First-principles data

* the reaction IrCp(CO)* → Ir(CO)* + (Cp)* on Ir(211): harmonic transition-state theory on optB88-vdW//rev-vdW-DF2 (remark: the same calculation in rev-vdW-DF2 missed its lab check on barriers; no saddle, as the path falls straight to the products) log10 of the forward rate constant in s⁻¹ (200 °C) 9.5, log10 of the forward rate constant in s⁻¹ (300 °C) 10.1, log10 of the forward rate constant in s⁻¹ (400 °C) 10.6, log10 of the backward rate constant in s⁻¹ (300 °C, per site at unit coverages) 5.7
* surface decomposition of SiBr2CH3* to SiBrCH3* + Br* on the Si termination of tetragonal-phase MoSi2(112): harmonic transition-state theory on RPBE//rev-vdW-DF2 log10 of the forward rate constant in s⁻¹ (200 °C) 6.8, log10 of the forward rate constant in s⁻¹ (300 °C) 7.8, log10 of the forward rate constant in s⁻¹ (400 °C) 8.5, log10 of the backward rate constant in s⁻¹ (300 °C, per site at unit coverages) 5.9
* reaction Mo(PhMe)* + O* → Mo(cyclo[C(CH2)CHCHCHCHCH])* + OH* on Mo(110): harmonic transition-state theory on optB88-vdW//rev-vdW-DF2 (remark: the same calculation in rev-vdW-DF2 missed its lab check on barriers; the barrier may be far too high, as the path may not begin at the reactant's lowest pose) log10 of the forward rate constant in s⁻¹ (200 °C, per site at unit coverages) -7.8, log10 of the forward rate constant in s⁻¹ (300 °C, per site at unit coverages) -4.2, log10 of the forward rate constant in s⁻¹ (400 °C, per site at unit coverages) -1.7, log10 of the backward rate constant in s⁻¹ (300 °C, per site at unit coverages) 0.1
* the reaction Mo((CH3)3CN)2(N(CH3)2)2(NH2)* → Mo((CH3)3CN)2(HN(CH3)2)(N(CH3)2)(NH)* on Mo/N-terminated β-Mo2N(001): harmonic transition-state theory on r2SCAN+rVV10//rev-vdW-DF2 (remark: the same calculation in rev-vdW-DF2 missed its lab check on barriers; the program warned about an electronic state; a much lower path may exist) log10 of the forward rate constant in s⁻¹ (200 °C) -9.9, log10 of the forward rate constant in s⁻¹ (300 °C) -5.6, log10 of the forward rate constant in s⁻¹ (400 °C) -2.6, log10 of the backward rate constant in s⁻¹ (300 °C) -4.2
* elementary step SiCl3CH3* + * → CH3* + SiCl3* on Si-terminated TiSi2(111) in the C54 phase: harmonic transition-state theory on optB88-vdW//rev-vdW-DF2 (remark: the same calculation in rev-vdW-DF2 missed its lab check on barriers) log10 of the forward rate constant in s⁻¹ (200 °C) -10.4, log10 of the forward rate constant in s⁻¹ (300 °C) -6.3, log10 of the forward rate constant in s⁻¹ (400 °C) -3.4, log10 of the backward rate constant in s⁻¹ (300 °C, per site at unit coverages) -6.8, log10 of the reaction probability per collision from the gas (300 °C) -18.4
* the reaction Si3H8* → SiH3SiH2* + SiH3* on Si-terminated TaSi2(10-12): harmonic transition-state theory on RPBE//rev-vdW-DF2 (remark: the barrier may be too low, as DFT didn't follow the whole path; it probably has a faster way to split; an earlier saddle may be higher) log10 of the forward rate constant in s⁻¹ (200 °C) 10.1, log10 of the forward rate constant in s⁻¹ (300 °C) 10.4, log10 of the forward rate constant in s⁻¹ (400 °C) 10.6, log10 of the backward rate constant in s⁻¹ (300 °C, per site at unit coverages) 3.0, log10 of the reaction probability per collision from the gas (300 °C) -7.4
* elementary step BHCl* + * → BCl* + H* on W(110): harmonic transition-state theory on rev-vdW-DF2 (remark: this method missed its lab check on barriers) log10 of the forward rate constant in s⁻¹ (200 °C) 11.2, log10 of the forward rate constant in s⁻¹ (300 °C) 11.5, log10 of the forward rate constant in s⁻¹ (400 °C) 11.7, log10 of the backward rate constant in s⁻¹ (300 °C, per site at unit coverages) 9.3
* decomposition of surface-bound Rh(CH3C(O)CHC(CH2)O)(acac) to adsorbed rhodium mono(acetylacetonate) and adsorbed CH3C(O)CHC(CH2)O on the rhodium (211) surface, acac: acetylacetonate: harmonic transition-state theory on rev-vdW-DF2 (remark: this method missed its lab check on barriers) log10 of the forward rate constant in s⁻¹ (200 °C) 2.5, log10 of the forward rate constant in s⁻¹ (300 °C) 4.2, log10 of the forward rate constant in s⁻¹ (400 °C) 5.4, log10 of the backward rate constant in s⁻¹ (300 °C, per site at unit coverages) 2.9
* reaction Co(iPr-amd)* → Co(CH3CH(CH3)NC(CH2)NCH(CH3)CH3)* + H* on Si-terminated CoSi2(111), iPr-amd: N,N'-diisopropylacetamidinate: harmonic transition-state theory on r2SCAN+rVV10//rev-vdW-DF2 (remark: the same calculation in rev-vdW-DF2 missed its lab check on barriers) log10 of the forward rate constant in s⁻¹ (200 °C) -1.1, log10 of the forward rate constant in s⁻¹ (300 °C) 1.3, log10 of the forward rate constant in s⁻¹ (400 °C) 3.1, log10 of the backward rate constant in s⁻¹ (300 °C, per site at unit coverages) 3.4
* cleavage of oxygen from surface-bound MoO2Cl2, with MoOCl2 and O both staying adsorbed, on Mo5Si3(110) terminated by silicon: harmonic transition-state theory on r2SCAN+rVV10//rev-vdW-DF2 (remark: the same calculation in rev-vdW-DF2 missed its lab check on barriers; the saddle has no imaginary mode on a rigid slab; the barrier may be too low, as DFT didn't follow the whole path; it probably has a faster way to split) log10 of the forward rate constant in s⁻¹ (200 °C) 10.3, log10 of the forward rate constant in s⁻¹ (300 °C) 10.8, log10 of the forward rate constant in s⁻¹ (400 °C) 11.1, log10 of the backward rate constant in s⁻¹ (300 °C, per site at unit coverages) 1.4, log10 of the reaction probability per collision from the gas (300 °C) 0.0
* reaction Ni(Me-amd)2* → Ni(CH3NC(CH3)NCH2)(Me-amd)* + H* on Ni-terminated δ-Ni2Si(100) (axes b < a < c), Me-amd: N,N'-dimethylacetamidinate: harmonic transition-state theory on optB88-vdW//rev-vdW-DF2 (remark: the same calculation in rev-vdW-DF2 missed its lab check on barriers) log10 of the forward rate constant in s⁻¹ (200 °C) 4.9, log10 of the forward rate constant in s⁻¹ (300 °C) 6.3, log10 of the forward rate constant in s⁻¹ (400 °C) 7.3, log10 of the backward rate constant in s⁻¹ (300 °C, per site at unit coverages) 7.4, log10 of the reaction probability per collision from the gas (300 °C) 0.0
* reaction of Al(CH3CH(CH2)CH3)3I* with TiI3* to form Al(CH3CH(CH2)CH3)2I* and Ti(CH3CH(CH2)CH3)I3* on aluminum-terminated Al3Ti(110): harmonic transition-state theory on RPBE//rev-vdW-DF2 (remark: only an estimate, as no saddle converged) log10 of the forward rate constant in s⁻¹ (200 °C, per site at unit coverages) -6.3, log10 of the forward rate constant in s⁻¹ (300 °C, per site at unit coverages) -3.2, log10 of the forward rate constant in s⁻¹ (400 °C, per site at unit coverages) -1.1, log10 of the backward rate constant in s⁻¹ (300 °C, per site at unit coverages) 0.2
* the reaction CH2NH2* → CHNH2* + H* on Al-terminated Al3Ta(110): harmonic transition-state theory on RPBE//rev-vdW-DF2 log10 of the forward rate constant in s⁻¹ (200 °C) -4.5, log10 of the forward rate constant in s⁻¹ (300 °C) -1.4, log10 of the forward rate constant in s⁻¹ (400 °C) 0.7, log10 of the backward rate constant in s⁻¹ (300 °C, per site at unit coverages) 8.9
* the reaction Ti(CH3NCH2)(N(CH3)2)* → Ti(N(CH3)2)* + CH3NCH2* on Al-terminated γ-TiAl(110): harmonic transition-state theory on r2SCAN+rVV10//rev-vdW-DF2 (remark: the same calculation in rev-vdW-DF2 missed its lab check on barriers; the energy of spin polarization is rev-vdW-DF2's; the slab's lower magnetic state isn't used) log10 of the forward rate constant in s⁻¹ (200 °C) -7.9, log10 of the forward rate constant in s⁻¹ (300 °C) -4.3, log10 of the forward rate constant in s⁻¹ (400 °C) -1.7, log10 of the backward rate constant in s⁻¹ (300 °C, per site at unit coverages) 6.6
* cleavage of hydrogen from surface-bound PH2, with PH and H both staying adsorbed, on Mo3Si(110) terminated by silicon: harmonic transition-state theory on optB88-vdW//rev-vdW-DF2 (remark: the same calculation in rev-vdW-DF2 missed its lab check on barriers) log10 of the forward rate constant in s⁻¹ (200 °C) 10.3, log10 of the forward rate constant in s⁻¹ (300 °C) 10.8, log10 of the forward rate constant in s⁻¹ (400 °C) 11.1, log10 of the backward rate constant in s⁻¹ (300 °C, per site at unit coverages) 8.1
* CH3CH(CH3)NCHCO* dissociation into CH3CH(CH3)NCH* and CO* on Ni(111): harmonic transition-state theory on rev-vdW-DF2 (remark: this method missed its lab check on barriers) log10 of the forward rate constant in s⁻¹ (200 °C) 9.9, log10 of the forward rate constant in s⁻¹ (300 °C) 10.5, log10 of the forward rate constant in s⁻¹ (400 °C) 11.0, log10 of the backward rate constant in s⁻¹ (300 °C, per site at unit coverages) 1.1
* the reaction Ru(CH3CH)Cp(CO)2* → RuCp(CO)2* + CH3CH* on Ru(10-15): harmonic transition-state theory on optB88-vdW//rev-vdW-DF2 (remark: the same calculation in rev-vdW-DF2 missed its lab check on barriers) log10 of the forward rate constant in s⁻¹ (200 °C) 12.3, log10 of the forward rate constant in s⁻¹ (300 °C) 12.3, log10 of the forward rate constant in s⁻¹ (400 °C) 12.4, log10 of the backward rate constant in s⁻¹ (300 °C, per site at unit coverages) -1.5
* reaction CNH* → NH* + C* on the Si-terminated tetragonal WSi2(112) surface: harmonic transition-state theory on optB88-vdW//rev-vdW-DF2 (remark: the same calculation in rev-vdW-DF2 missed its lab check on barriers; the surface itself rearranges; the barrier may be too low, as DFT didn't follow the whole path) log10 of the forward rate constant in s⁻¹ (200 °C) 4.3, log10 of the forward rate constant in s⁻¹ (300 °C) 5.9, log10 of the forward rate constant in s⁻¹ (400 °C) 7.1, log10 of the backward rate constant in s⁻¹ (300 °C, per site at unit coverages) 1.9
* bond scission in SiIN(C(CH3)(NCH(CH3)2))(CH(CH3)2)* giving iPr-amd* + SiI* on CoSi(100) with mixed Co/Si termination, iPr-amd: N,N'-diisopropylacetamidinate: harmonic transition-state theory on RPBE//rev-vdW-DF2 (remark: no saddle, as the path falls straight to the products) log10 of the forward rate constant in s⁻¹ (200 °C) 9.8, log10 of the forward rate constant in s⁻¹ (300 °C) 10.3, log10 of the forward rate constant in s⁻¹ (400 °C) 10.7, log10 of the backward rate constant in s⁻¹ (300 °C, per site at unit coverages) 4.1
* the reaction Ti(NH)Cl3* → Ti(HCl)NCl2* on N/Ti-terminated TiN(100): harmonic transition-state theory on rev-vdW-DF2 (remark: this method missed its lab check on barriers) log10 of the forward rate constant in s⁻¹ (200 °C) -11.8, log10 of the forward rate constant in s⁻¹ (300 °C) -7.2, log10 of the forward rate constant in s⁻¹ (400 °C) -4.0
* reaction Al(CH3CH(CH2)CH3)3* → Al(CH3CH(CH2)CH3)2* + CH3CH(CH2)CH3* on Al-terminated θ-CuAl2(001) precovered with 1.6 acac per nm², 1.83 nm² cell, acac: acetylacetonate: harmonic transition-state theory on r2SCAN+rVV10//rev-vdW-DF2 (remark: the same calculation in rev-vdW-DF2 missed its lab check on clean surfaces' barriers; only an estimate, as no saddle converged; may be too fast, as any rise to the separated fragments isn't counted) log10 of the forward rate constant in s⁻¹ (200 °C) 7.3, log10 of the forward rate constant in s⁻¹ (300 °C) 8.2, log10 of the forward rate constant in s⁻¹ (400 °C) 8.9, log10 of the reaction probability per collision from the gas (300 °C, if the layer doesn't block it) -2.0
* surface step NH3* + Cl* ⟶ NH2* + HCl* on RuSi(110) with the CsCl structure and mixed Ru/Si termination: harmonic transition-state theory on rev-vdW-DF2 (remark: this method missed its lab check on barriers) log10 of the forward rate constant in s⁻¹ (200 °C, per site at unit coverages) -1.0, log10 of the forward rate constant in s⁻¹ (300 °C, per site at unit coverages) 1.2, log10 of the forward rate constant in s⁻¹ (400 °C, per site at unit coverages) 2.8, log10 of the backward rate constant in s⁻¹ (300 °C, per site at unit coverages) 11.0
* elementary step CH3NCH(O)O* + * → CH3NCHO* + O* on Cu(111): harmonic transition-state theory on RPBE//rev-vdW-DF2 log10 of the forward rate constant in s⁻¹ (200 °C) 11.7, log10 of the forward rate constant in s⁻¹ (300 °C) 11.9, log10 of the forward rate constant in s⁻¹ (400 °C) 12.1, log10 of the backward rate constant in s⁻¹ (300 °C, per site at unit coverages) -1.1
* CH3F* → CH3* + F* on Al/Ir-terminated IrAl(110): harmonic transition-state theory on rev-vdW-DF2 (remark: this method missed its lab check on barriers) log10 of the forward rate constant in s⁻¹ (200 °C) 4.0, log10 of the forward rate constant in s⁻¹ (300 °C) 5.6, log10 of the forward rate constant in s⁻¹ (400 °C) 6.8, log10 of the backward rate constant in s⁻¹ (300 °C, per site at unit coverages) -4.0, log10 of the reaction probability per collision from the gas (300 °C) -6.9
* the reaction ScCl3* + H* → ScCl2* + HCl* on Al/Sc-terminated Al3Sc(111): harmonic transition-state theory on optB88-vdW//rev-vdW-DF2 (remark: the same calculation in rev-vdW-DF2 missed its lab check on barriers; no saddle, and the path may rise further) log10 of the forward rate constant in s⁻¹ (200 °C, per site at unit coverages) -12.6, log10 of the forward rate constant in s⁻¹ (300 °C, per site at unit coverages) -7.8, log10 of the forward rate constant in s⁻¹ (400 °C, per site at unit coverages) -4.4, log10 of the backward rate constant in s⁻¹ (300 °C, per site at unit coverages) 12.8
* reaction cyclo[CH2CH2CH2CHCH2CH2CHCH]* → cod* + H* on Si-terminated IrSi(011) (axes b < a < c), cod: 1,5-cyclooctadiene: harmonic transition-state theory on rev-vdW-DF2 (remark: this method missed its lab check on barriers) log10 of the forward rate constant in s⁻¹ (200 °C) 2.8, log10 of the forward rate constant in s⁻¹ (300 °C) 4.6, log10 of the forward rate constant in s⁻¹ (400 °C) 5.8, log10 of the backward rate constant in s⁻¹ (300 °C, per site at unit coverages) 7.7
* cleavage of hydrogen from surface-bound C2H5, with C2H4 and H both staying adsorbed, on NbSi2(10-12) terminated by silicon: harmonic transition-state theory on rev-vdW-DF2 (remark: this method missed its lab check on barriers; the barrier may be too low, as DFT didn't follow the whole path) log10 of the forward rate constant in s⁻¹ (200 °C) -1.1, log10 of the forward rate constant in s⁻¹ (300 °C) 1.3, log10 of the forward rate constant in s⁻¹ (400 °C) 3.0, log10 of the backward rate constant in s⁻¹ (300 °C, per site at unit coverages) 3.1
* HCHO* → HCO* + H* on Ni/Si-terminated NiSi(111): harmonic transition-state theory on r2SCAN+rVV10//rev-vdW-DF2 (remark: the same calculation in rev-vdW-DF2 missed its lab check on barriers) log10 of the forward rate constant in s⁻¹ (200 °C) 4.6, log10 of the forward rate constant in s⁻¹ (300 °C) 6.1, log10 of the forward rate constant in s⁻¹ (400 °C) 7.1, log10 of the backward rate constant in s⁻¹ (300 °C, per site at unit coverages) 3.6, log10 of the reaction probability per collision from the gas (300 °C) 0.0
* the reaction CH3CH2CH2CH2* → CH3CH2CH2CH* + H* on Al-terminated RuAl(100): harmonic transition-state theory on optB88-vdW//rev-vdW-DF2 (remark: the same calculation in rev-vdW-DF2 missed its lab check on barriers) log10 of the forward rate constant in s⁻¹ (200 °C) -6.3, log10 of the forward rate constant in s⁻¹ (300 °C) -3.0, log10 of the forward rate constant in s⁻¹ (400 °C) -0.6, log10 of the backward rate constant in s⁻¹ (300 °C, per site at unit coverages) 2.7
* reaction SiHCl2* → SiCl2* + H* on Si-terminated ZrSi2(021) (axes c < a < b): harmonic transition-state theory on rev-vdW-DF2 (remark: this method missed its lab check on barriers; the barrier may be too low, as DFT didn't follow the whole path) log10 of the forward rate constant in s⁻¹ (200 °C) 9.0, log10 of the forward rate constant in s⁻¹ (300 °C) 9.7, log10 of the forward rate constant in s⁻¹ (400 °C) 10.1, log10 of the backward rate constant in s⁻¹ (300 °C, per site at unit coverages) 6.1
* elementary step CH2C(C)NH2* + * → CHC(C)NH2* + H* on Co(0001): harmonic transition-state theory on r2SCAN+rVV10//rev-vdW-DF2 (remark: the same calculation in rev-vdW-DF2 missed its lab check on barriers) log10 of the forward rate constant in s⁻¹ (200 °C) 7.0, log10 of the forward rate constant in s⁻¹ (300 °C) 8.1, log10 of the forward rate constant in s⁻¹ (400 °C) 8.9, log10 of the backward rate constant in s⁻¹ (300 °C, per site at unit coverages) 7.4
* elementary step AlH2(CH2CHCH2)* → AlH2* + CH2CHCH2* on NiAl(110) with mixed Al/Ni termination: harmonic transition-state theory on optB88-vdW//rev-vdW-DF2 (remark: the same calculation in rev-vdW-DF2 missed its lab check on barriers) log10 of the forward rate constant in s⁻¹ (200 °C) 5.3, log10 of the forward rate constant in s⁻¹ (300 °C) 6.4, log10 of the forward rate constant in s⁻¹ (400 °C) 7.3, log10 of the backward rate constant in s⁻¹ (300 °C, per site at unit coverages) 9.5, log10 of the reaction probability per collision from the gas (300 °C) 0.0